DFT results

r²SCAN gives Sc2Ca2O5 (space group No. 62) an E_f of -3.5 eV atom⁻¹.
r²SCAN predicts that ZrBa2Se2S2 (space group No. 139) has an E_f of -2.2 eV atom⁻¹.